Computed values

crystal & symmetry & case & method & remark & result \\
\hline
BaIn$_2$P$_2$ & P2$_1$/m & holes & r2SCAN+SOC & The undoped crystal's own electrons and holes change the coefficient by 10 μV/K or more up to 10¹⁹ per cm³ at 900 K, and the second set's often at heavier doping and lower temperature too. Those values hang on the gap, and on giving electrons and holes the same relaxation time. r2SCAN usually makes a gap too narrow. HSE06 gives these bands a gap of 0.96 eV & S (900 K, doping 1e+18 cm⁻³) 104 μV/K; S (900 K, doping 1e+19 cm⁻³) 407 μV/K; S (900 K, doping 1e+20 cm⁻³) 233 μV/K; S (900 K, doping 1e+21 cm⁻³) 68 μV/K \\
Ag$_3$VSeS$_3$ & R3m & - & r2SCAN+rVV10 and r2SCAN & - & maximum squared thickness-shear coupling factor 1.9 %; maximum effective transverse piezoelectric coefficient e$_{31}$,f 0.13 C/m²; largest piezoelectric energy harvesting (PEH) figure of merit 0.3 GPa \\
SiPN$_3$ & Cc & - & r2SCAN meta-GGA & signs depend on the cell's orientation & d$_{11}$ 0.1 pC/N; d$_{12}$ -0.1 pC/N; d$_{13}$ 0.0 pC/N; d$_{15}$ 0.6 pC/N; d$_{24}$ -4.5 pC/N; d$_{26}$ -0.1 pC/N \\
PtAs$_2$ & Pa$\bar{3}$ & holes & r2SCAN+SOC & The undoped crystal's own electrons and holes change the coefficient by 10 μV/K or more up to 10¹⁹ per cm³ at 600 K and up to 10¹⁹ at 900 K, and the second set's often at heavier doping and lower temperature too. Those values hang on the gap, and on giving electrons and holes the same relaxation time. r2SCAN usually makes a gap too narrow. HSE06 gives these bands a gap of 0.64 eV & S (900 K, doping 1e+18 cm⁻³) 22 μV/K; S (900 K, doping 1e+19 cm⁻³) 190 μV/K; S (900 K, doping 1e+20 cm⁻³) 282 μV/K; S (900 K, doping 1e+21 cm⁻³) 122 μV/K \\
tetragonal YC$_2$ & I4/mmm & temperature: 600 K & r2SCAN meta-GGA & - & force from third-order IFCs as % of that from second-order IFCs at classical thermal displacements 26; 4ph percentage of the scattering rate of heat-carrying modes 41; Wigner coherence term as a percentage of total κ$_L$ 1 \\
AuAsSe & Cm & temperature: 300 K & r2SCAN+rVV10 & - & median v$_g$ (heat carriers, highest-κ direction) 1.5 km/s; median phonon lifetime (heat-carrying modes, κ$_{max}$ direction) 24 ps \\
beta1-Cu$_3$Al & - & - & r2SCAN meta-GGA & - & critical temperature T$_c$ (Coulomb pseudopotential μ* = 0.10) 0.00 K; critical temperature T$_c$ (Coulomb pseudopotential μ* = 0.16) 0.00 K \\
nickelaustinite (CaNi(AsO$_4$)(OH)) & - & temperature: 600 K & r2SCAN+U & - & median phonon MFP for thermal transport 11 nm; median v$_g$ of heat-carrying phonons 3.3 km/s; τ$_{median}$ of heat-conducting phonons 3.2 ps \\
SrAgGaF$_6$ & P$\bar{3}$1c & - & HSE06 hybrid DFT & - & high-frequency dielectric constant 2.24; refractive index 1.50; double refraction 0.040; below-bandgap Fresnel reflectance 0.039; electronic dipole polarizability 9.12 Å³ per formula unit \\
SiSe$_2$ & I4/mcm & electrons & r2SCAN+SOC & - & S (600 K, doping 1e+18 cm⁻³) -523 μV/K; S (600 K, doping 1e+19 cm⁻³) -328 μV/K; S (600 K, doping 1e+20 cm⁻³) -158 μV/K; S (600 K, doping 1e+21 cm⁻³) -98 μV/K \\
Pd$_7$P$_3$ & R$\bar{3}$ & - & DFT (PBEsol) & - & ρ (I ∥ a) at room temperature 71 micro-ohm cm; ρ$_c$(300 K) 66 micro-ohm cm \\
Cd$_2$SnAs$_4$ & Pnma & - & r2SCAN+rVV10 & - & average on-site force constant of Cd 74 N/m; average on-site force constant of Sn 164 N/m; average on-site force constant of As 140 N/m \\
L12 VPd$_3$ & - & - & r2SCAN meta-GGA & - & V root mean square displacement (1D RMSD) at 298 K 0.077 Å; Pd root mean square displacement (1D RMSD) at 298 K 0.072 Å \\
Li4Ga3Si3O12Br & P-43n & - & r2SCAN meta-GGA & - & maximum squared thickness-shear coupling factor 1.5 %; maximum effective transverse piezoelectric coefficient e$_{31}$,f 0.17 C/m²; largest piezoelectric energy harvesting (PEH) figure of merit 0.62 GPa \\
orthorhombic FeAlO$_3$ & - & temperature: 300 K & r2SCAN+U & - & intragrain lattice thermal conductivity along a for a grain size of 100 nm 5.6 W/mK; phonon thermal conductivity in the b direction inside one 100 nm grain 4.3 W/mK; κ$_L$ along c in a single 100 nm grain 4.4 W/mK \\
CsAuTe & Pmma & - & r2SCAN+SOC & - & intrinsic electrical conductivity divided by the relaxation time at 900 K 0.0017 ×10¹⁸ per Ω m s \\